{"compound": "Si(110), with one H on each top Si atom", "system": "etch step (*Si)(*SiH)2SiBr + HF(g) → (*Si)(*SiH)SiBrF + *SiH2 (HF breaking the Si-Si chain bond), 1.25 nm² cell", "method": "HSE06-D3(BJ)//r2SCAN+rVV10 with a CCSD(T) cluster correction", "remark": "not checked against measurements", "adsorption energy E_ads before reaction (negative = exothermic) [eV]": -0.18, "product energy relative to the separated reactants [eV]": 0.42}
{"compound": "clean Cu(111)", "system": "reaction HfCpCl3 → HfCl3* + C5H5* (HfCpCl3 = trichloro(cyclopentadienyl)hafnium) at a full inhibitor layer of aniline (bound by aniline → C6H6N* + ½ H2; 5.4 per nm²), less one molecule per cell,, 1.48 nm² cell, gas at 10 Pa", "method": "transition-state theory on rev-vdW-DF2//r2SCAN+rVV10", "remark": "not checked against measurements; the top may be a constrained point on the way into the layer; with estimated vibrations", "common logarithm of the forward reaction rate coefficient (per second, from the adsorbed state) at 250 °C": -12.7}
{"compound": "monoclinic HfO2", "space_group": "P21/c, monoclinic", "system": "interstitial Ti atom, charge -1, spin 1/2, about C1 symmetry, nucleus: O with 4 Hf at 2.12 to 2.24 Å, 4.53 Å from the atom with the most spin", "method": "DD-PBE0 on HSE06 geometries", "remark": "the sign means little, as η is near 1", "¹⁷O NQCC [MHz]": -0.54}
{"compound": "gas-phase dissociative electron attachment e⁻ + Me2NNH2 → CH3NNH2⁻ + CH3", "system": "parent molecule: 1,1-dimethylhydrazine", "method": "CCSD(T)//ωB97X-D3(BJ)", "remark": "not checked against measurements", "thermodynamic threshold energy at 0 K [eV]": 2.78}
{"compound": "In-Ga-O in the amorphous phase (In:Ga at. ratio 3:1)", "system": "O atom (neighbours Ga at 1.89 Å (which has 5 O), In at 2.11 Å (6 O), In at 2.15 Å (6 O)), defect-free, quenched sample 1, 1 eV broadening, energy scale calibrated to ZnO's measured peak", "method": "r2SCAN with half a core hole", "remark": "not checked against measurements; a learned potential made the glass", "O K-edge XAS peak cross-section (1st of 3 peaks) [Mb]": 1.07, "maximum cross-section σ_max of O K-edge absorption peak 2 of 3 [Mb]": 0.87, "σ_abs at the 3rd of 3 O K-edge peaks [Mb]": 0.75}
{"compound": "amorphous Al2O3 surface at a coverage of 7.2 F atoms per nm²", "system": "C atom (in CH3; bonded to 3 H, and to Al of the surface) of reacted AlMe3 (split into C2H6Al (on F) and CH3 (on Al)), coverage 0.90 per nm²", "method": "HSE06 ΔSCF on r2SCAN+rVV10 geometries", "remark": "not checked against measurements; one small patch, and a learned potential made the glass; the surface is metastable, as it has a lower form; other products may be lower", "C 1s core-electron binding energy shift (ΔCEBE) relative to C attached to 3 H and Al in an isolated Al(CH3)3 molecule [eV]": 0.39}
{"compound": "C", "space_group": "Fd-3m", "system": "vacancy of C, net spin 0 μB at charge +2 and 1 μB at charge +1", "method": "DD-r2SCAN", "remark": "such barriers missed their lab check, and real ones can be far lower", "height of the crossing point above the initial-state minimum in the configuration coordinate diagram, hole capture at q = +1 [eV]": 0.02, "Eb (Marcus), hole capture, q = +1 [eV]": 0.02}
{"compound": "In-Ga-O in the amorphous phase (In:Ga at. ratio 1:5)", "system": "O atom (bonded to 3 Ga at 1.89 to 1.94 Å), defect-free, quenched sample 1", "method": "HSE06 on r2SCAN geometries", "remark": "such values missed their lab check; a learned potential made the glass", "¹⁷O quadrupole coupling C_Q (eQV_zz/h) [MHz]": 4.56}
{"compound": "*Al(CH3)Cl → *Al(CH3) + *Cl over W(110)", "method": "harmonic transition-state theory on RPBE//rev-vdW-DF2", "remark": "a bond is so stretched that an adsorbate may be little more than its pieces", "log10 of the forward rate constant in s⁻¹ at 200 °C": 12.3, "log10 of the forward rate constant in s⁻¹ at 300 °C": 12.3, "log10 of the forward rate constant in s⁻¹ at 400 °C": 12.3}
{"compound": "perovskite (SrTiO3)_8 containing 4 substitutional Ca at Sr positions", "system": "one quasi-random cell, (001) film at -2% biaxial strain, space group P42mc, pseudocubic axes a ≤ b", "method": "PBEsol", "remark": "not checked against measurements; the perovskite cell's tilts and polarity may come from its cation order; for one orientation of the dopants", "mean octahedron–anion–octahedron bond angle [°]": 160.2}
{"compound": "amorphous In-Ga-Zn-O (In:Ga:Zn = 4:2:3)", "system": "O atom (bonded to 2 In and 1 Ga; 3.03 Å from the defect) at interstitial H (charge -1; as H on metal; nearest metals Zn at 1.7 Å, In at 2.0 Å, Ga at 2.5 Å, Zn at 3.0 Å and In at 3.1 Å)", "method": "r²SCAN", "remark": "not checked against measurements; a learned potential made the glass; usually not the lowest form at this charge; includes a lasting rearrangement of the glass; without the cell's charged background, about 0.2 eV higher per unit of positive charge; with the core hole its sign may differ", "initial-state chemical shift of the O 1s binding energy from its mean in the defect-free film [eV]": -0.41, "O 1s binding energy shift without final-state effects, relative to the same atom in the absence of the defect [eV]": -0.12}
{"compound": "reaction Ni(CO)4* → Ni(CO)3* + CO* on Al/Ni-terminated NiAl(110) precovered with 6.4 CO per nm²", "system": "0.94 nm² cell", "method": "harmonic transition-state theory on rev-vdW-DF2", "remark": "this method missed its lab check on clean surfaces' barriers; may be too fast, as any rise to the separated fragments isn't counted", "log10 of the forward rate constant in s⁻¹ at 200 °C": 6.9, "log10 of the forward rate constant in s⁻¹ at 300 °C": 7.6, "log10 of the forward rate constant in s⁻¹ at 400 °C": 8.0}